## ZrN in Fm-3m, #225, substitutional Os on the Zr site (OsZr)
r2SCAN meta-GGA results
net Bader charge of osmium: 0.87 e
atomic magnetic moment of osmium: 0 Bohr magnetons
relaxation volume ΔV_rel: -4.2 Å3
minimum Os-N distance: 2.27 Å

## MoP in P-6m2, Os migration by the vacancy mechanism, on P's site, paired with a vacancy of P
r2SCAN meta-GGA results
Bader charge of Os in the lowest-energy configuration: -0.44 e
magnetic moment of Os in the lowest-energy state: 0 Bohr magnetons
ΔV_rel (ground state): -2.6 Å3
closest Os-P contact in the lowest-energy structure: 2.37 Å
closest Os-Mo contact in the lowest-energy structure: 2.50 Å

## Ta2N in P-31m, #162, substitutional Os on the Ta site (OsTa)
r2SCAN meta-GGA results
net Bader charge of osmium: -0.40 e
atomic magnetic moment of osmium: 0 Bohr magnetons
relaxation volume ΔV_rel: -2.4 Å3
minimum Os-N distance: 2.06 Å

## WC in P-6m2, #187, vacancy-mediated migration of Os, occupying the W lattice site, associated with a missing W atom
r2SCAN meta-GGA results
Bader atomic charge of osmium in the transition-state configuration: 0.64 e
local magnetic moment on Os in the transition state: 0 Bohr magnetons
relaxation volume at the saddle point: -0.9 Å3
nearest osmium-carbon distance at the transition state: 2.13 Å